{"compound": "2H-MoS2", "space_group": "P63/mmc", "system": "Cl on S's site next to N on S's site, 2H polytype, at the measured lattice, charge 0, atom: Cl with 3 Mo at 2.52 Å, 1 N at 2.75 Å and 6 S at 3.18 to 3.19 Å, part of the defect", "method": "PBEsol ΔSCF on r2SCAN geometries", "remark": "such values missed their lab check, which had only other elements", "Cl 2p core-level shift with respect to Cl_S in the +1 charge state [eV]": -0.91}
{"compound": "monoclinic ZrO2", "space_group": "P2_1/c", "system": "Cl_O-La_Zr pair, charge 0, on the O site with 3 Zr at 2.05 to 2.16 Å, atom: Cl with 3 Zr at 2.46 to 3.00 Å, 10 O at 2.60 to 3.13 Å and 1 La at 2.80 Å, part of the defect", "method": "PBEsol ΔSCF on r2SCAN geometries", "remark": "such values missed their lab check, which had only other elements", "Cl 2p core-level shift with respect to Cl_O in the +1 charge state [eV]": -0.28}